{"compound": "orthorhombic LuSBr", "space_group": "Pmmn", "system": "at T = 300 K", "method": "r2SCAN+rVV10", "wavenumber below which vibrational modes carry 50% of the heat current [cm⁻¹]": 43, "wavenumber below which vibrational modes carry 90% of the heat current [cm⁻¹]": 120}
{"compound": "Si clathrate IV", "system": "at T = 600 K", "method": "DFT (r2SCAN)", "wavenumber below which vibrational modes carry 50% of the heat current [cm⁻¹]": 68, "wavenumber below which vibrational modes carry 90% of the heat current [cm⁻¹]": 137}